Computed values

DFT (PBEsol) run on Hg2MgSe3 (P-3m1, trigonal) finished: formation energy = -0.4 eV/atom
HSE06 hybrid DFT run on Co5Ni7 (Cmmm, orthorhombic) finished: formation energy = -0.1 eV/atom
rev-vdW-DF2 run on MoS8Sn2Ti (P2/m, monoclinic) finished: formation energy = -0.7 eV/atom
HSE06 hybrid DFT run on AgCa2LaS4 (P2/m, monoclinic) (remark: doubtful: it includes the strain energy of another functional's geometry) finished: formation energy = -1.9 eV/atom